Calculated properties

Si₂CN₄ (Aea2, No. 41), neutral silicon monovacancy, Si-rich by DFT (r2SCAN) → change of net moment 0.0 μB
In0.25Ga0.75Se (P-6m2), random alloy by hybrid DFT (HSE06) → calculated band gap 1.62 eV
RuPS (P2₁/c, No. 14), bromine-for-sulfur substitution by hybrid DFT (HSE06) → transition level above valence band (+1/0) 0.64 eV, transition level below conduction band (+1/0) 0.60 eV, transition level above valence band (0/-1) 0.95 eV, transition level below conduction band (0/-1) 0.29 eV
cubic Ag₂O (Pn3̄m, No. 224), strontium-for-silver substitution by hybrid DFT (HSE06) (remark: further charges may be stable) → transition level above valence band (+1/0) 0.99 eV, transition level below conduction band (+1/0) 0.15 eV
ZnCu₂SiSe₂S₂ (C2, No. 5), silicon monovacancy by r2SCAN with HSE06 band edges (remark: further charges may be stable) → unpaired electrons (charge +2) 0.00, unpaired electrons (charge +1) 1, unpaired electrons (charge -1) 3, unpaired electrons (charge -2) 0.00, unpaired electrons (charge -3) 1
Sr2CuO2Br (R-3m), O on Br's site by r2SCAN with HSE06 band edges (remark: further charges may be stable) → zero phonon line (electron capture at charge 0) 3.00 eV, relaxation energy (electron capture at charge 0) 0.69 eV, mean phonon energy (electron capture at charge 0) 49 meV, classical barrier to nonradiative capture (electron capture at charge 0) 1.95 eV, emission peak if radiative (electron capture at charge 0) 2.32 eV, emission width at 300 K (electron capture at charge 0) 0.50 eV
YB₃O₆ (Ibam, No. 72), magnesium-for-yttrium substitution by r2SCAN with HSE06 band edges (remark: further charges may be stable) → zero phonon line (electron capture at charge 0) 5.56 eV, relaxation energy (electron capture at charge 0) 1.48 eV, mean phonon energy (electron capture at charge 0) 96 meV, classical barrier to nonradiative capture (electron capture at charge 0) 2.82 eV, emission peak if radiative (electron capture at charge 0) 4.08 eV, emission width at 300 K (electron capture at charge 0) 0.91 eV
Co₂SrAs₂ (I4/mmm, No. 139) by DFT (r2SCAN) → nearest neighbours (Co–As) 2.32 Å, nearest neighbours (Sr–As) 3.27 Å
Cr₃GaZn₂Te₈ (R3̄m, No. 166), (0001)-oriented surface, terminated by Ga over Zn by r2SCAN+rVV10 → work function 4.70 eV
Pd₂RhSc₈ (C2/m, No. 12), (001)-oriented surface, terminated by ScPd over Sc and, on the other side, terminated by Sc over Sc and Rh by DFT (r2SCAN) → mean surface energy 1.43 J/m², mean tensile surface stress averaged over directions 1.7 N/m
Sn₂MgO₃ (Pnma, No. 62), (101)-oriented surface, terminated by Sn over O, from the bulk band edges by hybrid DFT (HSE06) → ionization energy 4.72 eV
DyFeO3 (Pnma), (001) surface, ending in 2 O over O, from the bulk band edges by r2SCAN+U (remark: 4f levels left out) → electron affinity 3.28 eV
Ba₂Sb (I4/mmm, No. 139), (101)-oriented surface, terminated by Ba over Ba and Sb by r2SCAN+rVV10 → work function 2.23 eV
SnTiCa₂Si₂O₁₀ (P1̄, No. 2), aluminum-for-tin substitution by r2SCAN with HSE06 band edges → emission width at 300 K (electron capture at charge 0) 0.83 eV
η-Cr₃Nb₃C, (100)-oriented surface, terminated by half a plane of Cr₂C₂ over 2 Cr by DFT (r2SCAN) → tensile surface stress averaged over directions 0.1 N/m
CoSn (P6/mmm), (10-10) surface, ending in CoSn over Sn by DFT (r2SCAN) → work function 4.32 eV
KHTeOF₄ (P2₁, No. 4), (101̄)-oriented surface, terminated by 2 F over Te by DFT (r2SCAN) → surface energy 0.13 J/m2
γ-Li₃PS₄, (100)-oriented surface, terminated by Li over S by DFT (r2SCAN) → outer atoms move out from slab middle (Li) -0.68 Å
NaLuPd6O8 (Pm-3) by DFT (r2SCAN) → nearest neighbours (Pd–O) 2.03 Å, nearest neighbours (Lu–O) 2.37 Å, nearest neighbours (Na–O) 2.60 Å
Cd₂HgO₃ (R3̄m, No. 166), mercury monovacancy, in equilibrium with the phases into which the crystal would decompose by r2SCAN with HSE06 band edges (remark: further charges may be stable) → formation energy with Fermi level at valence band top (charge +2) 0.64 eV, formation energy with Fermi level at valence band top (charge +1) 0.99 eV, formation energy with Fermi level at valence band top (charge -2) 5.47 eV
Bi₂ZnBa₂ (Ibam, No. 72), (110)-oriented surface, terminated by Ba over Bi by r2SCAN+rVV10 → outer atoms move out from slab middle (Ba) -0.19 Å
Al₃YC₃ (P6₃/mmc, No. 194), (101̄1)-oriented surface, terminated by half a plane of Y over AlC, from the bulk band edges by hybrid DFT (HSE06) → electron affinity 3.25 eV
Al8SbAs7 (F-43m), Mg on Al's site, site 16e at 0.13 0.13 0.13, in the growth that favours it most by r2SCAN with HSE06 band edges (remark: further charges may be stable) → formation energy with Fermi level in mid gap 0.81 eV
SnZnAg₂S₄ (I4̄2m, No. 121), (110)-oriented surface, terminated by half a plane of Ag₂S₂ over ZnSnS₂, from the bulk band edges by hybrid DFT (HSE06) → ionization energy 6.62 eV
GaCdAsS (R3m, No. 160), nitrogen-for-sulfur substitution, in the growth that favours it most by r2SCAN with HSE06 band edges → formation energy with Fermi level in mid gap 1.78 eV
Li₃NaSiO₄ (I4₁/a, No. 88), lithium-on-silicon antisite defect by r2SCAN with HSE06 band edges → transition level above valence band (+2/+1) 0.85 eV, transition level below conduction band (+2/+1) 5.62 eV, transition level above valence band (+1/0) 1.58 eV, transition level below conduction band (+1/0) 4.89 eV, transition level above valence band (0/-1) 2.29 eV, transition level below conduction band (0/-1) 4.18 eV
Ir₃La (R3̄m, No. 166), (0001)-oriented surface, terminated by half a plane of Ir over La by DFT (r2SCAN) → work function 2.68 eV
C₄H₆DyFO₆ (C2/m, No. 12), (110)-oriented surface, terminated by O over DyHO by r2SCAN+rVV10 (remark: 4f levels left out) → tensile surface stress averaged over directions 0.2 N/m
BaIn2Se4 (Fddd), Fe on In's site, site 32h at 0.09 0.3 0.25 by r2SCAN+rVV10 with HSE06 band edges (remark: further charges may be stable) → emission width at 300 K (hole capture at charge -1) 0.27 eV
FeAlF6 (R-3), (11-20) surface, ending in F over F, F and FeAl, from the bulk band edges by r2SCAN+U → ionization energy 11.85 eV
NbCa₃O₆ (P2₁/c, No. 14), (001)-oriented surface, terminated by half a plane of O over O and Ca by DFT (r2SCAN) → work function 4.76 eV
HfO2 (Pca21), Y on Hf's site by hybrid DFT (HSE06) (remark: the host may rearrange around Y_Hf(+1)) → net spin moment (charge +1) 2 μB